Computed values

r2SCAN+D4 gives ordered Ga₀.₅Al₀.₅Te (P6₃mc, No. 186) a magnetic moment per atom of 0.00 μB per atom.
r²SCAN gives wurtzite-derived BeCN₂ a magnetic moment per atom of 0.00 μB per atom.
PBE gives the platinum bismuth sulfide Pt₃Bi₂S₂ (I2₁3, No. 199) a magnetic moment per atom of 0.00 μB per atom.
r²SCAN predicts that KIrP2 (I-42d) has a magnetic moment per atom of 0.00 μB per atom.
r2SCAN+U gives the lithium iron oxide Li₂FeO₃ (Cmc2₁, No. 36) a magnetic moment per atom of 0.00 μB per atom.
r2SCAN+rVV10 predicts that CsAsF4 (C2) has a magnetic moment per atom of 0.00 μB per atom.
HSE06 gives BaSrCrF6 (Pmmm) a magnetic moment per atom of 0.00 μB per atom.
PBE predicts that the iron cobalt boride FeCoB₄ (P2₁/m, No. 11) has a magnetic moment per atom of 0.10 μB per atom.
r²SCAN predicts that Gd₂NiPt intermetallic (Amm2, No. 38) has a magnetic moment per atom of 3.71 μB per atom.
r2SCAN+U gives CoBO₃ (R3̄c, No. 167) a magnetic moment per atom of 0.00 μB per atom.
LAK predicts that the lithium calcium phosphide LiCaP (P6̄2m, No. 189) has a magnetic moment per atom of 0.00 μB per atom.
r²SCAN predicts that KH₄BO₄ (I4̄, No. 82) has a magnetic moment per atom of 0.00 μB per atom.
r²SCAN predicts that SrNi₅ intermetallic (P6/mmm, No. 191) has a magnetic moment per atom of 0.43 μB per atom.
r2SCAN+U predicts that the cesium iron chromium oxide CsFeCr₂O₈ (P3̄, No. 147) has a magnetic moment per atom of 0.00 μB per atom.
r²SCAN predicts that the yttrium manganese oxide Y₃Mn₅O₁₂ (Pm, No. 6) has a magnetic moment per atom of 0.50 μB per atom.
r2SCAN+rVV10 gives the potassium magnesium antimonide KMg₄Sb₃ (R3̄m, No. 166) a magnetic moment per atom of 0.00 μB per atom.
r2SCAN+rVV10 predicts that MnGa₂ intermetallic (Cmmm, No. 65) has a magnetic moment per atom of 0.00 μB per atom.
PBE predicts that AgAlSi2S6 (P-4n2) has a magnetic moment per atom of 0.00 μB per atom.
r2SCAN+U gives RbMnAlF6 (Imma) a magnetic moment per atom of 0.00 μB per atom.
r2SCAN+rVV10 predicts that MgCO3 (P63/mmc) has a magnetic moment per atom of 0.00 μB per atom.
HSE06 predicts that the cesium rubidium oxide CsRbO (F4̄3m, No. 216) has a magnetic moment per atom of 0.00 μB per atom.
r²SCAN gives Na₄Cu₄Se₃S (P6₃/mmc, No. 194) a magnetic moment per atom of 0.00 μB per atom.
r2SCAN+U gives the lanthanum zinc cobalt oxide La₂ZnCoO₆ (R3̄, No. 148) a magnetic moment per atom of 0.00 μB per atom.
r²SCAN predicts that YCo3ZnB (P6/mmm) (remark: the magnetic order is undecided) has a magnetic moment per atom of 0.36 μB per atom.
r²SCAN gives the sodium chromium oxide Na₂CrO₄ (I4̄, No. 82) a magnetic moment per atom of 0.00 μB per atom.
r²SCAN gives the potassium barium lanthanum iodide KBaLaI₆ (Fdd2, No. 43) a magnetic moment per atom of 0.00 μB per atom.
r2SCAN+rVV10 predicts that RbNiAuS2 (C2/m) has a magnetic moment per atom of 0.00 μB per atom.
r²SCAN predicts that Li2SnTeO6 (Pnn2) has a magnetic moment per atom of 0.00 μB per atom.
r²SCAN gives the strontium copper hydride Sr₂CuH₆ (P3̄m1, No. 164) a magnetic moment per atom of 0.00 μB per atom.
r2SCAN+U predicts that MnPaF7 (Imma) has a magnetic moment per atom of 0.00 μB per atom.
r2SCAN+U predicts that the sodium chromium oxide NaCr₂O₄ (Imma, No. 74) has a magnetic moment per atom of 0.71 μB per atom.
r2SCAN+U gives the sodium nickel oxide Na₃Ni₄O₈ (P1, No. 1) (remark: the magnetic order is undecided) a magnetic moment per atom of 0.00 μB per atom.